Simulation summary

With HSE06 on r²SCAN geometries, we obtain for a Ga atom (bonded to 5 O; to 6 O without the defect; 2.49 Å from the defect) at an O vacancy (charge +2; the missing O was bonded to 1 In and 2 Ga; nearest metals Ga at 2.0 Å, In at 2.4 Å, Ga at 2.5 Å, Ga at 3.4 Å and Ga at 3.7 Å) in amorphous In-Ga mixed oxide with a molar In-to-Ga ratio of 1:5 (remark: such values missed their lab check; a learned potential made the glass; the structure isn't a minimum in HSE06; includes a lasting rearrangement of the glass) a ⁷¹Ga quadrupolar coupling constant C_Q of 25.2 MHz.

With LDA, we obtain for 1L-GeSe in the SnS-type phase (at +4% strain along the zigzag axis with the other axis held, uniform polarization reversal at fixed lattice) (remark: not checked against measurements; rough) a barrier out of a deeper well on the path of 13 meV per 4-atom cell.

Calculations on one triplet O2 molecule in vitreous SiO$_2$ (most favorable site in one cell, center to nearest glass atom 3.18 Å before insertion, shortest contact after insertion 3.11 Å for O–O) with r²SCAN on r²SCAN+rVV10 geometries (remark: not checked against measurements; a learned potential made the glass; the search can miss sites where the gas takes an electron or reacts) yield a solution energy (relative to the free gas, negative if bound) of -0.13 eV.

Calculations on the CoCl$_2$ + SiCl$_3$ → CoCl + SiCl$_4$ reaction with all species adsorbed on Co/Si-terminated CoSi(100) with harmonic transition-state theory on RPBE//rev-vdW-DF2 yield a log10 of the forward rate constant in site⁻¹ s⁻¹ at 200 °C and unit coverages of -1.0, a log10 of the forward rate constant in site⁻¹ s⁻¹ at 300 °C and unit coverages of 1.4 and a log10 of the forward rate constant in site⁻¹ s⁻¹ at 400 °C and unit coverages of 3.1.

Calculations on a 3-layer WSe$_2$ slab with the stacking sequence AbA-CaC-AbA (registry given bottom first, anions in caps) with r²SCAN+rVV10 (remark: not checked against measurements) yield a vacuum-aligned VBM at Γ (upper-side vacuum) of -5.153 eV, a VBM weight on layer 1 from the bottom of 22 %, a VBM weight on layer 2 from the bottom of 56 %, a VBM weight on layer 3 from the bottom of 22 %, a conduction band edge at a fraction 0.53 of the path from Γ to K with respect to the vacuum level above the slab of -3.779 eV and a CBM weight on layer 1 from the bottom of 22 %.

With transition-state theory on optB88-vdW//r²SCAN+rVV10, we obtain for the reaction O-H* + WOCl4 → O-WOCl3* + HCl on amorphous Al$_2$O$_3$ surface with an OH density of 7.2 nm⁻² (supercell area 1.11 nm², p$_{gas}$ = 10 Pa) (remark: r2SCAN+rVV10 missed its lab check on sticking probabilities; a higher saddle may lie on the way; includes a surface proton's move; one patch of a glass that a learned potential made; other bonds change too; the slab has a lower form) an Arrhenius activation energy of the surface reaction starting from the adsorbed state at 250 °C of 0.26 eV and a log10 k$_{fwd}$ (k$_{fwd}$ in s⁻¹, adsorbed reactant) at 250 °C of 10.8.

Calculations on an O atom (bonded to 1 In, 1 Ga and 1 Zn; 2.64 Å from the defect) at interstitial H (charge -1; as a hydroxyl; nearest metals Zn at 2.4 Å, Zn at 2.4 Å, Zn at 2.6 Å, In at 2.9 Å and In at 3.0 Å) in amorphous 2:1:2 indium-gallium-zinc oxide with HSE06 on r²SCAN geometries (remark: such values missed their lab check; a learned potential made the glass; it may ionize in a larger cell; metals trap two of the electrons, and in HSE06 such forms are almost never as stable as charge +1; includes a lasting rearrangement of the glass) yield a C_Q(¹⁷O) of 4.94 MHz.

Calculations on aniline adsorbed on β-Si3N4(0001) with 6.0 F and 6.0 NH per nm² (molecularly adsorbed at 0.67 per nm²) with r²SCAN+rVV10 yield a shortest hydrogen bond donated by surface N-H groups, H···N distance of 2.08 angstrom.

Calculations on an In atom (bonded to 5 O at 2.08 to 2.30 Å) in amorphous In-Zn mixed oxide with a molar In-to-Zn ratio of 1:5 (non-defective cell, melt-quench realization 1) with r²SCAN (remark: such values missed their lab check, which had only other elements; a learned potential made the glass) yield a ¹¹⁵In quadrupolar coupling constant C_Q of 112 MHz and an electric field gradient asymmetry parameter of 0.89.

With transition-state theory with Eckart tunneling on ωB97M-V//ωB97X-D3(BJ), we obtain for the gas-phase abstraction Ru(C2H5)Cp(CO)2 + OH → Ru(C2H4)Cp(CO)2 + H2O (remark: not checked against measurements; overstated, as the saddle lies below the reactants) a log10(k$_∞$/k$_{coll}$) at 100 °C of -3.6, a log10(k$_∞$/k$_{coll}$) at 200 °C of -3.7, a log10(k$_∞$/k$_{coll}$) at 300 °C of -3.8 and a log10(k$_∞$/k$_{coll}$) at 400 °C of -3.8.

With RPBE on rescaled r²SCAN geometries, we obtain for a free-standing (100) nanofilm (thickness 0.71 nm) of cobalt disilicide in Fm$\bar{3}$m, no. 225 (5 atomic layers thick, Si-terminated top and bottom, top side covered with 7.1 ordered O adatoms per nm², current in the [011] direction at 300 K) (remark: not checked against measurements) a ballistic conductance per width G/W at -0.2 eV relative to the Fermi level of 6.04 G₀/nm, a ballistic conductance per width G/W at -0.1 eV relative to the Fermi level of 6.63 G₀/nm, a ballistic conductance per width G/W at +0.1 eV relative to the Fermi level of 5.71 G₀/nm and a ballistic conductance per width G/W at +0.2 eV relative to the Fermi level of 6.05 G₀/nm.

Calculations on a free pair of neutral magnesium and manganese atoms (lowest potential curve found, separated-atom asymptote set to zero) with scalar-relativistic PBE0 (remark: not checked against measurements) yield an interaction potential at an internuclear distance of 1.6 Å of 7.018 eV, an interaction potential at an internuclear distance of 1.8 Å of 3.993 eV, an interaction potential at an internuclear distance of 2 Å of 2.240 eV, an interaction potential at an internuclear distance of 2.2 Å of 1.307 eV, an interaction potential at an internuclear distance of 2.4 Å of 0.858 eV and an interaction potential at an internuclear distance of 2.6 Å of 0.378 eV.

With GGA-PBEsol, we obtain for BiPd$_3$ in Pmma, no. 51 (r2SCAN-relaxed structure, c < b < a) an areal ballistic conductance for transport normal to the (001) plane of 0.445 ×10¹⁵ S/m², an areal ballistic conductance for transport normal to the (100) plane of 0.336 ×10¹⁵ S/m², an areal ballistic conductance for transport normal to the (010) plane of 0.306 ×10¹⁵ S/m², an areal ballistic conductance for transport normal to the (110) plane of 0.322 ×10¹⁵ S/m², an areal ballistic conductance for transport normal to the (101) plane of 0.438 ×10¹⁵ S/m² and an areal ballistic conductance for transport normal to the (011) plane of 0.386 ×10¹⁵ S/m².

With ωB97M-V//PBE0-D3(BJ), we obtain for the gas-phase reaction WBr5 + NH3 → WBr4(NH2) + HBr (remark: not checked against measurements; spin-orbit coupling is treated only roughly; the barrier from the reactants' complex may be much higher) a Δ‡H (one step, 298 K, from separated reactants) of 27.6 kJ mol⁻¹, a G$_{TS}$ − ΣG(separated reactants) at 298 K and 1 bar, one step of 71 kJ mol⁻¹, a G$_{TS}$ − ΣG(separated reactants) at 500 K and 1 bar, one step of 102 kJ mol⁻¹ and a G$_{TS}$ − ΣG(separated reactants) at 700 K and 1 bar, one step of 133 kJ mol⁻¹.

Calculations on tetragonal (P42/nmc) Hf0.5Zr0.5O2 with Ce on 12.5% of the cation sites (clamped to the polar phase's (001) plane at 0% biaxial strain, in its own lowest orientation, one quasi-random Hf14Zr14Ce4O64 cell) with r²SCAN+rVV10 yield an ECN of O of 3.2 and an average bond distance of O to its bonded neighbors of 2.161 angstrom.

Calculations on an extra Rh atom in amorphous TiN (relaxed from the largest voids, mean over sites) with RPBE on r²SCAN geometries (remark: the same calculation in r2SCAN missed its lab check; a learned potential made the glass; single hops understate the barrier to diffusion) yield an activation energy of the lowest-barrier elementary jump of 1.58 eV and a solution energy at the saddle point of the lowest-barrier hop, relative to bulk Rh of 2.19 eV.

Calculations on Sn(NMe2)4 adsorbed on bare Mo(110) (molecularly adsorbed at 0.89 per nm²) with r²SCAN+rVV10 (remark: this method missed its lab check; at best metastable, as a reacted form is lower in r2SCAN+rVV10) yield an adsorption energy, defined as E(adsorbate/surface) − E(surface) − E(free adsorbate) of -3.77 eV.

Calculations on the first transition state in the aqueous cleavage of the Ga-Sb bond of Ga(OH)2(H2O)-SbH2 (a cluster model of GaSb) by H3PO4 (3 further explicit waters, etchant at 1 mol/L, a path on which the metal first binds the new group; at this point: Ga-O forms) with B3LYP-D4/C-PCM yield a Ga-Sb bond distance (bond to the leaving group) of 2.605 angstrom, a modulus of the imaginary frequency ω$_i$ of 87 cm-1, a bond-forming Ga–O distance of 2.577 angstrom and an angle θ between the incipient bond and the bond to the leaving group (LG) of 88 deg.

Calculations on m-phase Hf$_{0.5}$Zr$_{0.5}$O$_2$ with P21/c symmetry (-3% biaxial strain relative to the polar phase's (001) plane, lowest-energy orientation for this phase, one Hf$_{16}$Zr$_{16}$O$_{64}$ SQS cell) with LDA (remark: not checked against measurements) yield a direction-averaged clamped-strain static permittivity of 17.4, a static permittivity normal to the film at fixed strain, with its long axis along the film's normal and its twofold axis in the film's plane of 14.9, a one third of the trace of the optical dielectric tensor of 5.20, a lowest eigenvalue of the clamped static dielectric tensor of 14.7, a middle principal static relative permittivity at fixed strain of 18.1 and a largest eigenvalue of the static dielectric tensor at fixed strain of 19.4.

With transition-state theory on optB88-vdW//r²SCAN+rVV10, we obtain for the reaction Hf(NMe2)4 → C8H23HfN4* + H* (by C-H scission; Hf(NMe2)4 = tetrakis(dimethylamido)hafnium) at a full inhibitor layer of CF3COOH (bound by CF3COOH → C2OF3* + O* + ½ H2; 3.4 per nm²), less one molecule per cell, on W(110) (clean surface) (supercell area 1.48 nm², p$_{gas}$ = 10 Pa) (remark: not checked against measurements; a product has no bond to the surface, and might desorb; with estimated vibrations) a log10(k$_{rev}$/s⁻¹) at 250 °C of 7.0.

Calculations on an N atom (in C6H18HfN3; bonded to 2 C and Hf; accepting an H bond from O; one of 2 alike) of the adsorbed product of the step O-H* + Hf(NMe2)4 → O-Hf(NMe2)3* + HNMe2 on OH-terminated amorphous HfO$_2$ (6.7 OH nm⁻²) (surface coverage 0.84 nm⁻²) with r²SCAN on r²SCAN+rVV10 geometries (remark: one small patch, and a learned potential made the glass; the product may have lower forms) yield a Bader charge on N in the ground state of -1.28 e, a QTAIM charge of N in the presence of the core hole, including the hole's charge of -1.20 e and an increase in the adsorbate's Bader electron population with the core hole (an overestimate of the charge transfer) of 0.19.

Calculations on a chlorine-on-oxygen substitution in YAG (YAG) in Ia$\bar{3}$d, no. 230 (under the most favourable growth conditions for the dopant, Δμ_Cl = -3 eV and Δμ_O = -5.5 eV relative to the elemental phases) with r²SCAN with HSE06 band edges (remark: not converged with the cell's size; not checked against measurements) yield an E$_f$(q = +1, E$_F$ = E$_{VBM}$) of -1.78 eV, an E$_f$(q = -1, E$_F$ = E$_{VBM}$) of 10.32 eV and a formation energy with the Fermi level at midgap of 1.35 eV.

Calculations on a parallel bilayer of PtSe2 midway between AbC AbC and AbC BcA stacking (sites lettered from the bottom, anions in capitals) with optB86b-vdW (remark: not checked against measurements; sensitive to the choice of valence shells) yield a total energy referenced to the AbC AbC stacking order of 57.97 meV per unit cell and an interlayer distance between facing atomic planes of 3.034 angstrom.

Calculations on an ordered monolayer of the phosphonic acid C4H11O3P (R-PO(OH)2 → RPO3* + H2, R = butyl) on adsorbate-free Cu(100) surface (Γ = 5.26 molecules nm⁻², 2/cell) with BEEF-vdW on rev-vdW-DF2 geometries (remark: this kind of calculation missed its lab check; such changes were mostly too negative) yield a coating-induced work function change of 0.62 eV.

Calculations on Br in place of one Si atom in the top plane of the Ni/Si-terminated NiSi(010) surface (axes b < a < c, Br relaxes off the site) with r²SCAN+rVV10 on rescaled rev-vdW-DF2 geometries (remark: the same calculation in rev-vdW-DF2 missed its lab check on pure metals) yield a substitution energy of Br for Si (Br referenced to gas-phase HBr minus ½ H$_2$, Si to solid Si) of -0.94 eV and a segregation energy E$_{seg}$ with respect to the same type of site at a depth of 5.0 Å (negative if this site is favoured) of -4.44 eV.

Calculations on gaseous GaCl2(OH) (name: dichloro(hydroxo)gallium) with ωB97M-V without VV10//ωB97X-D3(BJ) (remark: not checked against measurements) yield a mean static electronic polarizability volume α′ of 8.70 Å3.

Calculations on polar orthorhombic ZrO$_2$ with Ti substituting for 18.8% of the cations (fully relaxed, one Zr$_{26}$Ti$_6$O$_{64}$ special quasirandom structure (SQS), single-domain, x_1 along the long axis and x_3 along P, with P referenced to fluorite) with r²SCAN (remark: not checked against measurements) yield a piezoelectric tensor component e$_{31}$ of -4.43 C/m2, a piezoelectric tensor component e$_{32}$ of -2.98 C/m2, a piezoelectric tensor component e$_{15}$ of -0.77 C/m2 and a piezoelectric tensor component e$_{24}$ of 0.54 C/m2.

Calculations on the gas-phase reaction Fe(CO)4(NH3) → Fe(CO)4 + NH3 with a collision-limit estimate on ωB97M(2)//PBE0-D3(BJ) (remark: not checked against measurements; far from the other functionals; a ground state's spin is unsure) yield an upper-bound log10 k(p→∞) at 200 °C, with k in s⁻¹ of -0.6, an upper-bound log10 k(p→∞) at 300 °C, with k in s⁻¹ of 2.8 and an upper-bound log10 k(p→∞) at 400 °C, with k in s⁻¹ of 5.2.

With r²SCAN + SOC, we obtain for LuPtGe in Pnma (r2SCAN structure, axes b < a < c) an areal ballistic conductance for transport normal to the (111) plane of 0.465 ×10¹⁵ S/m².

With LDA on r²SCAN+rVV10 geometries, we obtain for a polar Pca2_1 Hf$_{0.5}$Zr$_{0.5}$O$_2$(001) slab between the Ti faces of two TiN(111) electrodes shorted together (8 cation planes thick, ordered alloy, rock-salt TiN strained to fit the film, abrupt single-domain model, polarization counted from cubic fluorite, with 1/2 F added for each outermost cation at its top interface) (remark: not checked against measurements; sensitive to spin; such voltages were far off in lab checks, mostly with the wrong sign) a built-in bias V$_{bi}$ (TE minus BE electron barrier, D = 0) of -0.08 V.

With r²SCAN+rVV10, we obtain for CH$_3$ adsorbed on H-terminated Si(100)-(2×1) with one H per dimer atom (molecularly adsorbed at 0.85 per nm²) (remark: at best metastable, as a reacted form is lower in r2SCAN+rVV10; a bond of the surface opens) a minimum C-Si distance between adsorbate C and surface Si of 1.88 angstrom and a largest Δr(C–H) upon adsorption of 0.014 angstrom.

With r²SCAN-D4//ωB97X-D3(BJ), we obtain for the gas-phase ion-pair formation e⁻ + iPrOH → CH3CHOH⁺ + CH3⁻ + e⁻ (parent molecule: isopropanol) (remark: not checked against measurements) an E$_{th}$ (thermochemical, 0 K) of 10.21 eV.